Co4CuIn3 in No. 123
functional: PET-OMat-S (machine-learned potential)
elastic constant C44: 75.79 GPa
Poisson's ratio (Hill average): 0.335
longitudinal speed of sound in a polycrystal: 4.420 km/s
transverse speed of sound in a polycrystal: 2.202 km/s
elastic Debye temperature: 302.8 K